With r2SCAN+SOC, we obtain for a (11-20) slab of rhombohedral HgZn2S3 (R3m) (film thickness 7.8 Å) (remark: doubtful: it includes the strain energy of another functional's geometry) a surface energy of 0.33 J/m².
With r²SCAN, we obtain for a (10-10) slab of hexagonal VCu2 (P6/mmm) (film thickness 14.3 Å) a surface energy of 2.62 J/m².
Calculations on a (11-20) slab of rhombohedral Pb4SnSSe4 (R3m) (film thickness 4.3 Å) with PET-MAD-S 1.6 (machine-learned potential) yield a surface energy of 0.20 J/m².
With GGA-PBEsol, we obtain for the (110) surface of TaN (I41md) (5.1 Å film) a surface energy of 3.31 J/m².
With r²SCAN, we obtain for a (10-10) slab of hexagonal FeCo4Pt (P6/mmm) (film thickness 13.8 Å) a surface energy of 2.30 J/m².
Calculations on the (100) surface of SrMn2C2 (I4/mmm) (3.5 Å film) with GGA-PBEsol yield a surface energy of 2.02 J/m².
Calculations on a (100) slab of monoclinic Co2Cu5 (C2/m) (film thickness 4.1 Å) with GGA-PBEsol yield a surface energy of 2.10 J/m².
Calculations on the (110) surface of Ca2Zn3Ge (Pmc21) (3.8 Å film) with DFT-LDA (remark: doubtful: it includes the strain energy of another functional's geometry) yield a surface energy of 1.56 J/m².
With PET-MAD-S 1.6 (machine-learned potential), we obtain for a (001) slab of monoclinic Cs2MoO2S2 (C2/c) (film thickness 4.4 Å) a surface energy of 0.16 J/m².
Calculations on a (100) slab of orthorhombic Zr3GaO (Cmcm) (film thickness 3.5 Å) with HSE (remark: doubtful: it includes the strain energy of another functional's geometry) yield a surface energy of 1.77 J/m².
With GGA-PBEsol, we obtain for a (110) slab of vacancy-ordered double perovskite cesium zirconium chloride (film thickness 14.6 Å) a surface energy of 0.08 J/m².
Calculations on the (001) surface of Ti2ZnO (Cmcm) (6.2 Å film) with HSE (remark: doubtful: it includes the strain energy of another functional's geometry) yield a surface energy of 1.41 J/m².